bare TiN(100) substrate compared with an amorphous Si3N4 substrate exposing 4.3 NH2 and 4.3 NH sites per nm², initial uptake of bis(ethylcyclopentadienyl)ruthenium after the inhibitor CF3COOH (100 Pa; a full layer wherever it stays), precursor partial pressure 10 Pa / transition-state theory on optB88-vdW//r²SCAN+rVV10 (no better than guessing on published processes) (remark: r2SCAN+rVV10 missed its lab check on sticking probabilities; first steps on ideal surfaces, not a film's selectivity; one patch of a glass that a learned potential made; the slab has a lower form; this approach missed its lab check on selectivity; uptake on Si3N4 may be too high; uptake on TiN(100) may be too low) / log₁₀ of the uptake selectivity ratio, TiN(100) over Si3N4, at 150 °C -3.1 / log₁₀ of the uptake selectivity ratio, TiN(100) over Si3N4, at 250 °C -2.4 / log₁₀ of the uptake selectivity ratio, TiN(100) over Si3N4, at 350 °C -1.9